Calculated properties

formula & space group & system & method & remark & result \\
\hline
Sr4Au2N & I4/mmm & - & r²SCAN & - & zz component of the Au electric-field-gradient tensor in its principal axis system 8.73 ×10²¹ V/m²; EFG asymmetry (Au) 0.00; modulus of the gold nuclear quadrupole coupling e²Qq/h 116 MHz; maximum gold nuclear quadrupole resonance (NQR) frequency 57.8 MHz \\
Y2CoFeO6 & C2/m, no. 12 & - & r2SCAN+U & - & μ_0M_s 0.54 T \\
AuNp2I8 & P-1 & - & r2SCAN+rVV10 & - & distance to the convex hull 57 meV/atom \\
Ni2RuIr2 & Immm & - & r2SCAN+SOC & - & MCA constant 2.53 MJ/m³; μ₀H_a 29 T \\
Sr2InTaO6 & P21/c & Ni on Ta's site, in the growth that favours it most & r2SCAN with HSE06 band edges & further charges may be stable & formation energy at the VBM for charge state +2 0.44 eV \\
B-Ta2O5 & C2/c, no. 15 & vanadium at the Ta position & HSE06 & - & ε(1−/2−) − E_v 3.16 eV; E_c − ε(1−/2−) 1.54 eV \\
Hf0.625Mo0.375O2 & P21/c & random alloy & r²SCAN & - & average sphere-integrated spin moment magnitude per Mo atom 1.03 μ_B \\
Ba2As6O11 & P1, no. 1 & - & r²SCAN & - & RMS atomic displacement (O, a axis, 298 K) 0.136 Å; O rms displacement from equilibrium along b, ⟨u_b²⟩^(1/2), at 298 K 0.147 Å; rms thermal displacement of O atoms parallel to c at 298 K 0.158 Å \\
TaNiIr2 & P4/mmm, no. 123 & - & r²SCAN & - & zz component of the Ir electric-field-gradient tensor in its principal axis system 14.4 ×10²¹ V/m²; EFG asymmetry (Ir) 0.23; modulus of the iridium nuclear quadrupole coupling e²Qq/h 284 MHz; maximum iridium nuclear quadrupole resonance (NQR) frequency 143 MHz \\
CuMoBr6 & R-3, no. 148 & - & HSE06 & - & largest magnitude of the magnetisation integrated over one Mo-centred atomic sphere 1.68 μ_B; largest magnitude of the magnetisation integrated over one Cu-centred atomic sphere 0.52 μ_B; largest magnitude of the magnetisation integrated over one Br-centred atomic sphere 0.12 μ_B \\
CrIr4CuGa2 & P4/mmm & - & r²SCAN & - & modulus of the iridium nuclear quadrupole coupling e²Qq/h 103 MHz; maximum iridium nuclear quadrupole resonance (NQR) frequency 56.1 MHz \\
Sr3Fe2NbO9 & P-3m1 & - & r²SCAN & - & Weiss temperature 234 K \\